Within r²SCAN+rVV10, the etch step (*Si)(*SiF)SiF2 + HCl(g) → (*Si)SiClF2 + *SiHF (HCl breaking the Si-Si chain bond; once the site has reacted with 1 F2) on (110)-oriented silicon in which every top surface atom carries one F atom (periodic slab with a lateral area of 1.25 nm²) (remark: this method missed its lab check on barriers) is found to have an activation barrier (from the adsorbed state) of 1.62 eV, a transition-state energy (relative to the separated reactants) of 1.36 eV, a reverse barrier of 1.80 eV and an overall barrier (largest rise from any state to a later one) of 1.62 eV.
The reaction O-Sb(OEt)2* + H → O-Sb(OEt)* + EtOH (ligand's removal by a hydrogen atom; following O-H* + Sb(OEt)3 → O-Sb(OEt)2* + EtOH; the grafted Sb is bonded to one O of the surface) on α-cristobalite SiO2(101) with 4.9 single silanols per nm² (1.63 nm² cell) was studied in ωB97M-V//r²SCAN+rVV10 with a CCSD(T) cluster correction (remark: not checked against measurements; a lower path may exist), where its activation barrier (from the adsorbed state) equals 0.71 eV, its transition-state energy (relative to the separated reactants) equals 0.71 eV, its reverse barrier (from the adsorbed products) equals 2.28 eV and its overall barrier (largest rise from any state to a later one, desorption included) equals 0.82 eV.
The reaction NH2(g) + H* → NH3(g) (abstraction by a radical) at a surface In atom on H-covered InN(0001) (H on three top atoms in four, 1.30 nm² cell) was studied in r²SCAN+rVV10 (remark: this method missed its lab check on barriers; no saddle was found), where its activation barrier (from the start of the path) equals 0.00 eV.
The etch step (*N)SiF3 + HF(g) → *NH + SiF4(g) (HF breaking the last Si-N back bond, with a neighbouring group of the surface as the proton's relay; once the site has reacted with 2 HF; the site also has a dative bond to *NH2) on amorphous Si3N4 slab bearing 4.3 NH2 and 4.3 NH per square nanometer of surface (Si site with initial bond lengths Si–F 1.61, 1.61 and 1.63 Å, Si–N 1.73 and 2.15 Å, cleavage of the 1.73 Å bond, 1.16 nm² surface cell) was studied in HSE06-D3(BJ)//r²SCAN+rVV10 with a ωB97M-V cluster correction (remark: r2SCAN+rVV10 missed its lab check on barriers; a barrierless path may exist; a lower path may exist; its edge-sharing tetrahedra may be unusually reactive; one patch of a glass that a learned potential made; one site of one small amorphous model; the saddle covers only part of the step; the surface is metastable, as it has a lower form), where its activation barrier (from the adsorbed state) equals 2.53 eV, its transition-state energy (relative to the separated reactants) equals 1.69 eV and its reverse barrier (from an intermediate) equals 2.91 eV.
The etch step (*Ge)2(*GeH)Ge(OH) + H2O(g) + NH3(g) → (*Ge)(*GeH)Ge(OH)2 + *GeH + NH3(g) (H2O breaking the Ge-Ge back bond, with NH3 as the proton's relay) on Ge(100)-(2×1):H with one H per dimer atom (periodic slab with a lateral area of 1.28 nm²) was studied in HSE06-D3(BJ)//r²SCAN+rVV10 with a ωB97M-V cluster correction (remark: r2SCAN+rVV10 missed its lab check on barriers; a barrierless path may exist), where its activation barrier (from the adsorbed state) equals 1.99 eV, its transition-state energy (relative to the separated reactants) equals 1.02 eV and its reverse barrier (from the adsorbed products) equals 0.99 eV.
The reaction O-AlMeCl* + O → O-AlCl(CH2)* + OH (hydrogen abstraction by a radical; following O-H* + AlMe2Cl → O-AlMeCl* + CH4; the grafted Al is bonded to one O and two OH of the surface) on hydroxylated Al2O3(0001) of the α phase, with 15.3 bridging OH groups per nm² (periodic cell with a 1.37 nm² cross section) was studied in r²SCAN+rVV10 (remark: not checked against measurements), where its activation barrier (from the adsorbed state) equals 0.23 eV, its transition-state energy (relative to the separated reactants) equals -0.33 eV, its reverse barrier (from the adsorbed products) equals 0.74 eV and its overall barrier (largest rise from any state to a later one, desorption included) equals 0.71 eV.
Within r²SCAN+rVV10, the ligand transfer F* + HBr → Br* + HF, which hands Br to a top Hf atom (originally bonded to 5 F and 3 O) on fluorinated monoclinic HfO2(-111), with 18.3 F per nm² (1.31 nm² cell) (remark: this method missed its lab check on barriers; a higher saddle may lie on the way; a lower path may exist; a surface atom is also pulled from its site; the saddle covers only part of the step; the starting site has a lower form; the surface is metastable, as it has a lower form) is found to have an activation barrier (from the adsorbed state) of 1.05 eV and a transition-state energy (relative to the separated reactants) of 0.68 eV.
The reaction Si2H6(g) → Si2H5* + H* (dissociative adsorption; Si2H5 goes to the Ge atom and H to the Si atom) at the two atoms of one dimer (bare Si and bare Ge) on clean, fully strained Si0.5Ge0.5(001)-2×1, lattice-matched in plane to Si (strain −2.0%) (2.36 nm² slab cell) was studied in HSE06-D3(BJ)//r²SCAN+rVV10 (remark: r2SCAN+rVV10 missed its lab check on barriers; one random arrangement of the alloy), where its activation barrier (from the adsorbed state) equals 0.30 eV, its transition-state energy (relative to the separated reactants) equals -0.49 eV, its reverse barrier equals 1.84 eV and its overall barrier (largest rise from any state to a later one) equals 0.30 eV.